HSE06 hybrid DFT run on Cd3SbCl3 (Pm-3m), on the lattice of Cd3SbBr3 (remark: doubtful) finished: calculated smallest direct gap = 0.915 eV